First-principles data

Within DFT (PBEsol), a substitutional calcium impurity at the barium site (4-fold site) in Ba3YSb3 (C2/c, no. 15) (substitution level 1/12) is found to have a substitution energy of 0.29 eV.